Simulation summary

the gas-phase reaction Ta(NtBu)(NEtMe)3 + H2O → Ta(NtBu)(NEtMe)2(OH) + HNEtMe / transition-state theory on ωB97M-V//PBE0-D3(BJ) (remark: not checked against measurements; the reactants first form a complex; the barrier from the reactants' complex may be much higher) / log10 of the pseudo-first-order rate constant in s⁻¹ at 100 Pa of co-reactant and 200 °C 2.2 / log10 of the pseudo-first-order rate constant in s⁻¹ at 100 Pa of co-reactant and 300 °C 2.2 / log10 of the pseudo-first-order rate constant in s⁻¹ at 100 Pa of co-reactant and 400 °C 2.1